Q: What does r2SCAN give for Ta3PdAg [I4mm]?
A: The product of resistivity and electron mean free path along the least favourable axis is 34.6 ×10⁻¹⁶ Ω m².

Task: estimate the r2SCAN+rVV10 result for cesium rhodium bromide (Cs3Rh2Br9) [#194].
Answer: nearest-neighbour bond length d(Rh–Br) 2.46 Å and nearest-neighbour bond length d(Cs–Br) 3.69 Å

Q: What does r2SCAN shifted to the HSE06 gap give for thallium indium fluoride (Tl3InF6) [#225]?
A: The direct-transition absorption onset at α = 10 × 10⁴ cm⁻¹ is 3.85 eV, the 589 nm absorption coefficient due to k-conserving transitions is 0.00 per μm and the ideal solar cell efficiency η (thickness L = 0.5 μm, direct absorption) is 0.6 %.

Task: estimate the HSE06 result for potassium tetrachloroaurate [#14].
Answer: calculated band-gap energy 2.6 eV

Task: estimate the r2SCAN+rVV10 result for C10H16O4 [#2].
Answer: elastic stiffness constant C44 8.9 GPa, elastic stiffness constant C55 7.6 GPa, elastic stiffness constant C66 7.1 GPa, elastic stiffness constant C14 3.7 GPa, elastic stiffness constant C15 0.7 GPa and elastic stiffness constant C16 -0.6 GPa

Q: What does r2SCAN give for Ba3Pt2Ag2Zn4 intermetallic [#164]?
A: The n(Ba 5p) per atom summed over filled states is 6.0, the occupied Ba 5p band center relative to the Fermi level is -13.88 eV, the n(Pt 5d) per atom summed over filled states is 9.5, the occupied Pt 5d band center relative to the Fermi level is -2.89 eV, the n(Ag 4d) per atom summed over filled states is 9.9 and the occupied Ag 4d band center relative to the Fermi level is -5.16 eV.

Q: What does r2SCAN give for lanthanum manganese silver germanide (LaMnAgGe2) [#119]?
A: The ε2^inter(3 eV) is 14 and the ε2^inter(5 eV) is 8.3.

Q: What does r2SCAN+rVV10 shifted to the HSE06 gap give for thallium lanthanum terbium selenide (Tl2LaTbSe4) [#10] (remark: 4f levels left out)?
A: The calculated energy difference ΔE (absorption onset minus band gap) is 0.98 eV, the direct-transition absorption onset at α = 10 × 10⁴ cm⁻¹ is 3.43 eV, the 589 nm absorption coefficient due to k-conserving transitions is 0.017 per μm and the ideal solar cell efficiency η (thickness L = 0.5 μm, direct absorption) is 5.8 %.